With HSE06 ΔSCF on r2SCAN geometries, we obtain for the Si_Ga–Cu_Ga pair in zinc-blende AsGa (charge -1, atom: Cu with 4 As at 2.35 to 2.37 Å, part of the defect) (remark: such values missed their lab check, which had only other elements; one k-point can split like atoms by about 0.3 eV) a Cu 2p binding energy minus that of copper substituting for gallium in charge state -2 of 0.30 eV. Calculations on the Cu_i–Al_Si pair in low quartz (O2Si) (charge 0, atom: Cu with 4 O at 1.96 to 2.45 Å, part of the defect) with HSE06 ΔSCF on r2SCAN geometries (remark: such values missed their lab check, which had only other elements) yield a Cu 2p XPS chemical shift vs. interstitial Cu (q = +1) of -1.45 eV. With r2SCAN ΔSCF, we obtain for the Cu_i–Sr_Hf pair in monoclinic HfO2 (space group P21/c) (charge -1, atom: Cu with 5 O at 1.95 to 2.53 Å and 3 Hf at 2.49 to 2.78 Å, part of the defect) (remark: such values missed their lab check, which had only other elements) a Cu 2p binding energy minus that of copper substituting for hafnium in charge state -3 of 2.58 eV, an initial-state term of ΔE_B(Cu 2p) (reference: Cu on the Hf site, defect charge -3) of 2.85 eV and a final-state component of the Cu 2p CLS (vs. Cu_Hf with q = -3) of -0.27 eV. With PBEsol ΔSCF on r2SCAN geometries, we obtain for the V_O–Mg_Cu pair in cuprite (Cu2O) (charge -1, atom: Cu with 1 O at 1.94 Å and 3 Cu at 2.41 to 2.48 Å, bonded to the defect's own Cu) (remark: such values missed their lab check, which had only other elements) a Cu 2p binding energy shift with respect to the pristine bulk of -0.57 eV.